| Formula | Symmetry | System | Theory | Remark | Result |
|---|---|---|---|---|---|
| orthorhombic NiSi (nickel monosilicide) | Pnma, orthorhombic | freestanding (010) thin film (t = 0.17 nm), 1 atomic layer, 300 K, current along [001] | DFT (r2SCAN) | not checked against measurements; as cut, the layer is separate chains rather than a bonded sheet; partly reconstructed from the ideal cut | ballistic Landauer conductance per width 1.98 G₀/nm; ballistic conductance normalised to cross-sectional area 0.919 ×10¹⁵ S/m²; per-area ballistic conductance ratio (G/A)/(G/A)_bulk 1.83; conductivity normalised by its bulk value at the same constant τ 1.19 |
| NbAs | I41md | free-standing 0.69 nm thick (100) film, 4 atomic layers, with 2.4 H atoms/nm² adsorbed in an ordered layer on the top face, 300 K, current along [001] | DFT (r2SCAN) | not checked against measurements; a slightly lower magnetic state may exist | width-normalised ballistic conductance for a chemical potential shift of -0.2 eV 0.875 G₀/nm; width-normalised ballistic conductance for a chemical potential shift of -0.1 eV 1.57 G₀/nm; width-normalised ballistic conductance for a chemical potential shift of +0.1 eV 2.36 G₀/nm; width-normalised ballistic conductance for a chemical potential shift of +0.2 eV 2.06 G₀/nm |
| cubic IrAl | Pm-3m, cubic | freestanding (111) thin film (t = 1.82 nm), 21 atomic layers, both faces Al-terminated, 300 K, current along [1-21] | PBEsol on rescaled r2SCAN geometries | not checked against measurements | width-normalised ballistic conductance for a chemical potential shift of -0.2 eV 11.5 G₀/nm; width-normalised ballistic conductance for a chemical potential shift of -0.1 eV 9.82 G₀/nm; width-normalised ballistic conductance for a chemical potential shift of +0.1 eV 7.77 G₀/nm; width-normalised ballistic conductance for a chemical potential shift of +0.2 eV 6.90 G₀/nm |
| cubic RhAl (rhodium aluminide) | Pm-3m, cubic | freestanding (110) thin film (t = 0.63 nm), 3 atomic layers, with 8 O atoms/nm² adsorbed in an ordered layer on the top face, 300 K, current along [1-10] | PBEsol on rescaled r2SCAN geometries | not checked against measurements | width-normalised ballistic conductance for a chemical potential shift of -0.2 eV 3.72 G₀/nm; width-normalised ballistic conductance for a chemical potential shift of -0.1 eV 3.19 G₀/nm; width-normalised ballistic conductance for a chemical potential shift of +0.1 eV 3.09 G₀/nm; width-normalised ballistic conductance for a chemical potential shift of +0.2 eV 3.19 G₀/nm |
| cubic NiSi2 (nickel disilicide) | Fm-3m, cubic | freestanding (111) thin film (t = 3.11 nm), 30 atomic layers, both faces Si-terminated and cut 0.78 Å above the next Ni layer, 300 K, current along [10-1] | DFT (r2SCAN) | not checked against measurements | width-normalised ballistic conductance for a chemical potential shift of -0.2 eV 16.3 G₀/nm; width-normalised ballistic conductance for a chemical potential shift of -0.1 eV 17.8 G₀/nm; width-normalised ballistic conductance for a chemical potential shift of +0.1 eV 19.2 G₀/nm; width-normalised ballistic conductance for a chemical potential shift of +0.2 eV 20.4 G₀/nm |
| cubic Cu (copper) | Fm-3m, cubic | freestanding (110) thin film (t = 0.76 nm), 6 atomic layers, with 5.5 Cl atoms/nm² adsorbed in an ordered layer on the top face, 300 K, current along [1-10] | PBEsol on rescaled r2SCAN geometries | not checked against measurements | width-normalised ballistic conductance for a chemical potential shift of -0.2 eV 7.92 G₀/nm; width-normalised ballistic conductance for a chemical potential shift of -0.1 eV 7.51 G₀/nm; width-normalised ballistic conductance for a chemical potential shift of +0.1 eV 9.13 G₀/nm; width-normalised ballistic conductance for a chemical potential shift of +0.2 eV 9.35 G₀/nm |
| NiAl | Pm-3m | free-standing 1.29 nm thick (100) film, 9 atomic layers, both faces Al-terminated, with 6.1 H atoms/nm² adsorbed in an ordered layer on the top face, 300 K, current along [010] | DFT (r2SCAN) | not checked against measurements | ballistic Landauer conductance per width 13.8 G₀/nm; ballistic conductance normalised to cross-sectional area 0.832 ×10¹⁵ S/m²; per-area ballistic conductance ratio (G/A)/(G/A)_bulk 0.842; conductivity normalised by its bulk value at the same constant τ 0.762; ballistic conductance relative to the clean film along the same crystal direction 0.898 |
| Nb | Im-3m | free-standing 0.23 nm thick (110) film, 1 atomic layer, 300 K, current along [001] | PBEsol + non-self-consistent spin-orbit coupling on rescaled r2SCAN geometries | not checked against measurements | ballistic Landauer conductance per width 8.17 G₀/nm; ballistic conductance normalised to cross-sectional area 2.72 ×10¹⁵ S/m²; per-area ballistic conductance ratio (G/A)/(G/A)_bulk 1.38; conductivity normalised by its bulk value at the same constant τ 1.46 |
| cubic Al (aluminium) | Fm-3m, cubic | freestanding (111) thin film (t = 0.69 nm), 3 atomic layers, with 7.3 O atoms/nm² adsorbed in an ordered layer on the top face, 300 K, current along [1-21] | DFT (r2SCAN) | not checked against measurements | width-normalised ballistic conductance for a chemical potential shift of -0.2 eV 6.40 G₀/nm; width-normalised ballistic conductance for a chemical potential shift of -0.1 eV 6.65 G₀/nm; width-normalised ballistic conductance for a chemical potential shift of +0.1 eV 5.57 G₀/nm; width-normalised ballistic conductance for a chemical potential shift of +0.2 eV 4.88 G₀/nm |
| TiN | Fm-3m | free-standing 1.83 nm thick (111) film, 15 atomic layers, both faces Ti-terminated, 300 K, current along [1-21] | DFT (r2SCAN) | not checked against measurements; magnetic here, unlike the bulk, perhaps spuriously | width-normalised ballistic conductance for a chemical potential shift of -0.2 eV 13.8 G₀/nm; width-normalised ballistic conductance for a chemical potential shift of -0.1 eV 14.3 G₀/nm; width-normalised ballistic conductance for a chemical potential shift of +0.1 eV 15.6 G₀/nm; width-normalised ballistic conductance for a chemical potential shift of +0.2 eV 16.7 G₀/nm |
| cubic Mo (molybdenum) | Im-3m, cubic | freestanding (100) thin film (t = 2.37 nm), 15 atomic layers, 300 K, current along [001] | RPBE on rescaled r2SCAN geometries | not checked against measurements | width-normalised ballistic conductance for a chemical potential shift of -0.2 eV 23.8 G₀/nm; width-normalised ballistic conductance for a chemical potential shift of -0.1 eV 22.6 G₀/nm; width-normalised ballistic conductance for a chemical potential shift of +0.1 eV 25.7 G₀/nm; width-normalised ballistic conductance for a chemical potential shift of +0.2 eV 28.3 G₀/nm |
| cubic RuAl (ruthenium monoaluminide) | Pm-3m, cubic | freestanding (100) thin film (t = 0.75 nm), 5 atomic layers, both faces Al-terminated, with 5.6 H atoms/nm² adsorbed in an ordered layer on the top face, 300 K, current along [010] | RPBE on rescaled r2SCAN geometries | not checked against measurements | ballistic Landauer conductance per width 4.79 G₀/nm; ballistic conductance normalised to cross-sectional area 0.492 ×10¹⁵ S/m²; per-area ballistic conductance ratio (G/A)/(G/A)_bulk 0.396; conductivity normalised by its bulk value at the same constant τ 0.374; ballistic conductance relative to the clean film along the same crystal direction 1.01 |
| hexagonal WC (tungsten monocarbide) | P-6m2, hexagonal | freestanding (0001) thin film (t = 0.71 nm), 5 atomic layers, both faces W-terminated, 300 K, current along [1-100] | DFT (r2SCAN) | not checked against measurements | width-normalised ballistic conductance for a chemical potential shift of -0.2 eV 5.50 G₀/nm; width-normalised ballistic conductance for a chemical potential shift of -0.1 eV 5.00 G₀/nm; width-normalised ballistic conductance for a chemical potential shift of +0.1 eV 4.17 G₀/nm; width-normalised ballistic conductance for a chemical potential shift of +0.2 eV 3.63 G₀/nm |
| cubic CoSi (cobalt monosilicide) | P2_13, cubic | freestanding (100) thin film (t = 0.44 nm), 8 atomic layers, both faces Co/Si-terminated and cut 0.87 Å above the next Co/Si layer, 300 K, current along the less conductive in-plane <100> axis | PBEsol on rescaled r2SCAN geometries | not checked against measurements; the relaxation wasn't fully converged; functionals differ widely on its moments | width-normalised ballistic conductance for a chemical potential shift of -0.2 eV 3.19 G₀/nm; width-normalised ballistic conductance for a chemical potential shift of -0.1 eV 2.31 G₀/nm; width-normalised ballistic conductance for a chemical potential shift of +0.1 eV 2.19 G₀/nm; width-normalised ballistic conductance for a chemical potential shift of +0.2 eV 4.07 G₀/nm |
| cubic CoAl (cobalt monoaluminide) | Pm-3m, cubic | freestanding (110) thin film (t = 1 nm), 5 atomic layers, 300 K, current along [001] | r2SCAN on rescaled PBEsol geometries | not checked against measurements | ballistic Landauer conductance per width 10.6 G₀/nm; ballistic conductance normalised to cross-sectional area 0.826 ×10¹⁵ S/m²; per-area ballistic conductance ratio (G/A)/(G/A)_bulk 1.99; conductivity normalised by its bulk value at the same constant τ 1.53 |
| cubic W (wolfram) | Im-3m, cubic | freestanding (110) thin film (t = 1.35 nm), 6 atomic layers, 300 K, current along [001] | PBEsol on rescaled r2SCAN geometries | not checked against measurements | width-normalised ballistic conductance for a chemical potential shift of -0.2 eV 20.9 G₀/nm; width-normalised ballistic conductance for a chemical potential shift of -0.1 eV 20.5 G₀/nm; width-normalised ballistic conductance for a chemical potential shift of +0.1 eV 21.9 G₀/nm; width-normalised ballistic conductance for a chemical potential shift of +0.2 eV 23.4 G₀/nm |
| tetragonal TaP (tantalum monophosphide) | I4_1md, tetragonal | freestanding (112) thin film (t = 1.74 nm), 16 atomic layers, unlike faces with the top one Ta-terminated, 300 K, current along [11-1] | PBEsol on rescaled r2SCAN geometries | not checked against measurements; functionals differ widely on its moments | width-normalised ballistic conductance for a chemical potential shift of -0.2 eV 3.45 G₀/nm; width-normalised ballistic conductance for a chemical potential shift of -0.1 eV 4.05 G₀/nm; width-normalised ballistic conductance for a chemical potential shift of +0.1 eV 3.51 G₀/nm; width-normalised ballistic conductance for a chemical potential shift of +0.2 eV 4.41 G₀/nm |
| cubic Au (gold) | Fm-3m, cubic | freestanding (111) thin film (t = 4.05 nm), 17 atomic layers, 300 K, current along [1-21] | PBEsol on rescaled r2SCAN geometries | not checked against measurements | ballistic Landauer conductance per width 43.7 G₀/nm; ballistic conductance normalised to cross-sectional area 0.846 ×10¹⁵ S/m²; per-area ballistic conductance ratio (G/A)/(G/A)_bulk 0.958; conductivity normalised by its bulk value at the same constant τ 0.942 |
| tetragonal Al3Ti (titanium trialuminide) | I4/mmm, tetragonal | freestanding (001) thin film (t = 0.64 nm), D022 structure, 3 atomic layers, both faces Al-terminated, 300 K, current along [110] | DFT (r2SCAN) | not checked against measurements | ballistic Landauer conductance per width 5.29 G₀/nm; ballistic conductance normalised to cross-sectional area 0.639 ×10¹⁵ S/m²; per-area ballistic conductance ratio (G/A)/(G/A)_bulk 1.29; conductivity normalised by its bulk value at the same constant τ 1.07 |
| Rh | Fm-3m | free-standing 2.29 nm thick (110) film, 17 atomic layers, 300 K, current along [1-10] | DFT (r2SCAN) | not checked against measurements; magnetic here, unlike the bulk, perhaps spuriously; functionals differ widely on its moments | ballistic Landauer conductance per width 52.1 G₀/nm; ballistic conductance normalised to cross-sectional area 1.76 ×10¹⁵ S/m²; per-area ballistic conductance ratio (G/A)/(G/A)_bulk 0.762; conductivity normalised by its bulk value at the same constant τ 0.631; majority-spin ballistic conductance fraction G_maj/(G_maj + G_min) 57 % |
| hexagonal TaN (tantalum(III) nitride) | P-6m2, hexagonal | freestanding (0001) thin film (t = 0.43 nm), 3 atomic layers, both faces Ta-terminated, 300 K, current along [1-100] | RPBE on rescaled r2SCAN geometries | not checked against measurements; functionals differ widely on its moments | ballistic Landauer conductance per width 7.24 G₀/nm; ballistic conductance normalised to cross-sectional area 1.29 ×10¹⁵ S/m²; per-area ballistic conductance ratio (G/A)/(G/A)_bulk 31.1; conductivity normalised by its bulk value at the same constant τ 25.9; majority-spin ballistic conductance fraction G_maj/(G_maj + G_min) 33 % |
| cubic Ta (elemental tantalum) | Im-3m, cubic | freestanding (100) thin film (t = 1.16 nm), 7 atomic layers, 300 K, current along [011] | PBEsol + non-self-consistent spin-orbit coupling on rescaled r2SCAN geometries | not checked against measurements | width-normalised ballistic conductance for a chemical potential shift of -0.2 eV 17.7 G₀/nm; width-normalised ballistic conductance for a chemical potential shift of -0.1 eV 16.5 G₀/nm; width-normalised ballistic conductance for a chemical potential shift of +0.1 eV 13.3 G₀/nm; width-normalised ballistic conductance for a chemical potential shift of +0.2 eV 11.2 G₀/nm |
| Mo3Si | Pm-3n | free-standing 0.67 nm thick (100) film, 5 atomic layers, both faces Mo/Si-terminated, 300 K, current along the less conductive in-plane <100> axis | PBEsol + non-self-consistent spin-orbit coupling on rescaled r2SCAN geometries | not checked against measurements | width-normalised ballistic conductance for a chemical potential shift of -0.2 eV 6.00 G₀/nm; width-normalised ballistic conductance for a chemical potential shift of -0.1 eV 6.42 G₀/nm; width-normalised ballistic conductance for a chemical potential shift of +0.1 eV 6.59 G₀/nm; width-normalised ballistic conductance for a chemical potential shift of +0.2 eV 6.97 G₀/nm |
| cubic Al3Sc (scandium trialuminide) | Pm-3m, cubic | freestanding (111) thin film (t = 1.89 nm), 8 atomic layers, with 3.5 H atoms/nm² adsorbed in an ordered layer on the top face, 300 K, current along [1-21] | DFT (r2SCAN) | not checked against measurements | ballistic Landauer conductance per width 7.87 G₀/nm; ballistic conductance normalised to cross-sectional area 0.323 ×10¹⁵ S/m²; per-area ballistic conductance ratio (G/A)/(G/A)_bulk 0.575; conductivity normalised by its bulk value at the same constant τ 0.340; ballistic conductance relative to the clean film along the same crystal direction 0.854 |